Calculated properties

Task: estimate the PBEsol result for migration of the C_O–V_O pair in o-hafnium(IV) oxide (space group Pca21) (path: the lowest for long-range travel along one line, charge -2) (remark: a rival form or path lies close; not checked against measurements).
Answer: pressure derivative of the migration barrier, dE_m/dP 1.8 Å^3, rate of change of the diffusion barrier with equibiaxial tensile strain in the (001) plane -206 meV/% and strain sensitivity of the diffusion (migration) barrier, ∂E_m/∂ε, uniaxial stress along [100], tension positive -44 meV/%

Task: estimate the PBEsol result for Pt hopping between interstitial positions in quartz (silicon(IV) oxide) (space group P3221) (path: the lowest for long-range travel along one line, charge 0) (remark: a rival form or path lies close; not checked against measurements).
Answer: pressure derivative of the migration barrier, dE_m/dP -0.5 Å^3, rate of change of the diffusion barrier with equibiaxial tensile strain in the (001) plane -10 meV/%, minimum strain derivative of the migration barrier over orientations, uniaxial stress along [100] (tensile strain positive) -16 meV/% and max. dE_m/dε over orientations (uniaxial stress ∥ [100], tensile ε > 0) 8 meV/%

Q: What does r2SCAN give for Br hopping between interstitial positions in diamond (carbon) (path: the lowest for long-range travel, charge -1) (remark: depends on the cell's size; this method missed its lab check)?
A: The pressure derivative of the migration barrier, dE_m/dP is -1.5 Å^3, the minimum ∂E_m/∂ε_biax over orientations, (001) plane, tensile strain positive is -106 meV/%, the strain derivative of the migration barrier for biaxial strain in the (001) plane (tensile positive), maximum over orientations is 445 meV/%, the minimum strain derivative of the migration barrier over orientations, uniaxial stress along [110] (tensile strain positive) is -93 meV/% and the max. dE_m/dε over orientations (uniaxial stress ∥ [110], tensile ε > 0) is 425 meV/%.

Q: What does HSE06 give for Li hopping between interstitial positions in gallium monoarsenide (path: the lowest for long-range travel, charge +1) (remark: a rival form or path lies close; the same calculation in r2SCAN missed its lab check)?
A: The pressure derivative of the migration barrier, dE_m/dP is 2.3 Å^3, the rate of change of the diffusion barrier with equibiaxial tensile strain in the (001) plane is -12 meV/%, the minimum strain derivative of the migration barrier over orientations, uniaxial stress along [110] (tensile strain positive) is -14 meV/% and the max. dE_m/dε over orientations (uniaxial stress ∥ [110], tensile ε > 0) is 2 meV/%.

Task: estimate the r2SCAN result for Al hopping between interstitial positions in monoclinic gallium sesquioxide (path: the lowest for long-range travel along one line, charge +3) (remark: a rival form or path lies close; not checked against measurements).
Answer: pressure derivative of the migration barrier, dE_m/dP -0.3 Å^3, rate of change of the diffusion barrier with equibiaxial tensile strain in the (001) plane -32 meV/% and strain sensitivity of the diffusion (migration) barrier, ∂E_m/∂ε, uniaxial stress along [100], tension positive 37 meV/%

Q: What does PBEsol give for Co hopping between interstitial positions in c-boron nitride (path: the lowest for long-range travel, charge 0) (remark: a rival form or path lies close; not checked against measurements)?
A: The pressure derivative of the migration barrier, dE_m/dP is -0.9 Å^3, the minimum ∂E_m/∂ε_biax over orientations, (001) plane, tensile strain positive is 12 meV/%, the strain derivative of the migration barrier for biaxial strain in the (001) plane (tensile positive), maximum over orientations is 71 meV/%, the minimum strain derivative of the migration barrier over orientations, uniaxial stress along [110] (tensile strain positive) is -99 meV/% and the max. dE_m/dε over orientations (uniaxial stress ∥ [110], tensile ε > 0) is 171 meV/%.

Task: estimate the r2SCAN result for F hopping between interstitial positions in elemental ruthenium (path: the lowest for long-range travel along one line) (remark: the same calculation in PBEsol missed its lab check).
Answer: pressure derivative of the migration barrier, dE_m/dP -0.1 Å^3, rate of change of the diffusion barrier with equibiaxial tensile strain in the (001) plane -271 meV/% and strain sensitivity of the diffusion (migration) barrier, ∂E_m/∂ε, uniaxial stress along [100], tension positive -100 meV/%

Q: What does r2SCAN give for Br hopping between interstitial positions in germanium (path: the lowest for long-range travel, charge +1) (remark: this method missed its lab check)?
A: The pressure derivative of the migration barrier, dE_m/dP is 4.7 Å^3, the minimum ∂E_m/∂ε_biax over orientations, (001) plane, tensile strain positive is -59 meV/%, the strain derivative of the migration barrier for biaxial strain in the (001) plane (tensile positive), maximum over orientations is 34 meV/%, the minimum strain derivative of the migration barrier over orientations, uniaxial stress along [110] (tensile strain positive) is -60 meV/% and the max. dE_m/dε over orientations (uniaxial stress ∥ [110], tensile ε > 0) is 52 meV/%.

Q: What does RPBE give for C hopping between interstitial positions in copper (path: the lowest for long-range travel) (remark: the same calculation in PBEsol missed its lab check)?
A: The pressure derivative of the migration barrier, dE_m/dP is 2.2 Å^3, the minimum ∂E_m/∂ε_biax over orientations, (111) plane, tensile strain positive is -103 meV/%, the strain derivative of the migration barrier for biaxial strain in the (111) plane (tensile positive), maximum over orientations is 59 meV/%, the minimum strain derivative of the migration barrier over orientations, uniaxial stress along [100] (tensile strain positive) is -34 meV/% and the max. dE_m/dε over orientations (uniaxial stress ∥ [100], tensile ε > 0) is 58 meV/%.

Q: What does HSE06 give for N migration by the vacancy mechanism in hexagonal La2O3 (space group P-3m1) (path: the lowest for long-range travel within one plane, on O's site, paired with a vacancy of O, charge -1) (remark: a rival form or path lies close; not checked against measurements)?
A: The pressure derivative of the migration barrier, dE_m/dP is 3.8 Å^3, the rate of change of the diffusion barrier with equibiaxial tensile strain in the (001) plane is 25 meV/%, the minimum strain derivative of the migration barrier over orientations, uniaxial stress along [100] (tensile strain positive) is -5 meV/% and the max. dE_m/dε over orientations (uniaxial stress ∥ [100], tensile ε > 0) is 23 meV/%.

Q: What does DD-r2SCAN give for F hopping between interstitial positions in α-aluminum(III) oxide (space group R-3c) (path: the lowest for long-range travel within one plane, charge +1) (remark: a rival form or path lies close; not checked against measurements)?
A: The pressure derivative of the migration barrier, dE_m/dP is -1.4 Å^3, the rate of change of the diffusion barrier with equibiaxial tensile strain in the (001) plane is 57 meV/%, the minimum strain derivative of the migration barrier over orientations, uniaxial stress along [100] (tensile strain positive) is -39 meV/% and the max. dE_m/dε over orientations (uniaxial stress ∥ [100], tensile ε > 0) is 70 meV/%.

Q: What does RPBE give for migration of the Nb_Ti–V_Ti pair in C54-titanium disilicide (path: the lowest for long-range travel) (remark: a rival form or path lies close; not checked against measurements)?
A: The pressure derivative of the migration barrier, dE_m/dP is 10.1 Å^3, the rate of change of the diffusion barrier with equibiaxial tensile strain in the (001) plane is -119 meV/% and the strain sensitivity of the diffusion (migration) barrier, ∂E_m/∂ε, uniaxial stress along [100], tension positive is -24 meV/%.